orthorhombic Ba5P4 (#64), +3% (001) biaxial strain, out-of-plane dimension fixed by GGA-PBEsol → energy relative to the unstrained cell 15.35 meV/atom, mean in-plane stress, positive in tension 2.464 GPa